compound, symmetry, system, method, remark, result
3R-molybdenum disulfide, R3m, As at an interstitial site (As_i), r2SCAN+rVV10, -, "nearest-neighbour As–S distance, charge state -1 2.00 Å"
1T-hafnium disulfide, -, As at an interstitial site (As_i), DD-RSH-CAM, the guest may have taken a host atom's site, "nearest-neighbour As–S distance, charge state +3 2.28 Å"
cubic cadmium sulfide, F-43m, As at an interstitial site (As_i), HSE, -, "nearest-neighbour As–S distance, charge state +1 2.31 Å; nearest-neighbour As–S distance, charge state 0 2.20 Å"
2H-tungsten disulfide, -, As replacing W (As_W), DD-RSH-CAM, -, "nearest-neighbour As–S distance, charge state 0 2.38 Å; Δr(As) from the lattice site, q = 0 0.39 Å; nearest-neighbour As–S distance, charge state -1 2.37 Å; Δr(As) from the lattice site, q = -1 0.38 Å"